formula  space group  system  functional  remark  result
Ba<sub>2</sub>Au<sub>3</sub>Zn<sub>4</sub>Al  P-4m2  -  r2SCAN+SOC  -  density of states within about 0.4 eV of the Fermi level 0.461 states/eV per atom
KZnP  P6<sub>3</sub>/mmc  (11-20) facet, 10.1 Å thick film  MACE-MPA-0 (machine-learned potential)  -  surface energy 0.53 J/m²
Ta<sub>2</sub>Ti<sub>2</sub>Cu<sub>3</sub>  P3m1  -  HSE  -  bulk modulus 159 GPa
LiBaBi  P6<sub>3</sub>/mmc  Sn<sub>Bi</sub> defect, on 1 of 8 sublattice sites  r²SCAN  doubtful  mean distance from the doped site to its 3 nearest neighbours 2.879 Å
LaO  -  (110) slab, ca. 10 Å thick, outermost lanthanum exchanged for neodymium  GGA-PBEsol  -  mean distance to the nearest neighbour 2.249 Å; height between the outermost atoms 8.773 Å; distance from a replaced site to the nearest atom of the rest of the film 2.165 Å
Au<sub>4</sub>Al  P2<sub>1</sub>3  -  N12  doubtful: it includes the strain energy of another functional's geometry  energy of formation -0.19 eV per atom
Cu<sub>2</sub>NiAsS<sub>4</sub>  I-42m  -  r²SCAN  -  volume 17.8 Å³ per atom
NiAuTe4  P2/m  neutral H interstitial, 24-atom cell  BEEF-vdW  -  density of states within about 0.4 eV of the Fermi level 0.497 states/eV per atom
NaAg<sub>3</sub>ZrSe<sub>3</sub>S  R3m  -  GGA-PBEsol  -  hole mass (harmonic mean over directions) 0.618 m_e; shear modulus (Hill average) 11.55 GPa; Young's modulus (Hill average) 31.30 GPa; highest zone-centre vibration of the computed cell 374.9 cm⁻¹; energy of mixing from NaAg3ZrSe4 and NaAg3ZrS4 in the P-43m structure -2.620 meV/atom; Poisson's ratio (Hill average) 0.355
SiP  R3m  2D form, 2-layer stack  PBEsol+D3(BJ)  -  electron affinity 4.62 eV
Cs<sub>2</sub>RbMnO<sub>4</sub>  Imm2  (100) facet, 12.5 Å thick film  HSE  -  calculated band gap 2.88 eV
ordered SiTe<sub>1.5</sub>S<sub>0.5</sub>  P1  -  rev-vdW-DF2  -  volume 32.1 Å³ per atom
Mg<sub>2</sub>Cd<sub>2</sub>S<sub>3</sub>Te  P3m1  -  HSE  -  energy of formation -1.06 eV per atom
ScBi2S4Cl  C2/m  -  PET-OMat-S (machine-learned potential)  -  volume 25.3 Å³ per atom
MgPbF6  R-3  (11-20) surface, 10.6 Å film  GGA-PBEsol  -  electron affinity 6.75 eV
ordered Mg<sub>0.5</sub>Hg<sub>0.5</sub>S  Cm  (010) facet, 7.6 Å thick film  PET-OMAD-S (machine-learned potential)  -  surface energy 0.37 J/m²
Mg2Pt3Pd8  P-1  -  EAM (force field)  -  lowest optical phonon at the zone centre (negative if imaginary) 53.98 cm⁻¹
In2GaAl2P3Sb2  C2  -  GGA-PBEsol  -  hole mass (harmonic mean over directions) 0.161 m_e; energy of mixing from In3Al2P3Sb2 and Ga3Al2P3Sb2 in the Imm2 structure 0.668 meV/atom
CdInPS  R3m  (11-20) facet, 6.2 Å thick film  HSE  -  calculated smallest direct gap 2.219 eV
Ti<sub>2</sub>RhN  R-3m  (11-20) facet, 7.3 Å thick film  HISS  -  density of states within about 0.2 eV of the Fermi level 0.561 states/eV per atom
BaCaPt  P4/nmm  (101) facet, 12.2 Å thick film  r²SCAN  doubtful  density of states within about 0.2 eV of the Fermi level 0.466 states/eV per atom
PtAg  Pmmn  Au<sub>Ag</sub> defect, on 1 of 16 sublattice sites  r²SCAN  -  density of states within about 0.4 eV of the Fermi level 0.424 states/eV per atom
MgGa<sub>2</sub>Se<sub>2</sub>Te<sub>2</sub>  C2  Li<sub>Mg</sub> defect, on 1 of 5 sublattice sites  GGA-PBEsol  doubtful: the moment doesn't fit the electron count, so bands are partly filled on this k-mesh  net spin moment of the cell 0.628 μB; largest spin moment on one atom 0.066 μB
HgGaSbTe  R3m  (11-20) surface, 11.1 Å film  HSE  doubtful: it includes the strain energy of another functional's geometry  surface energy 0.27 J/m²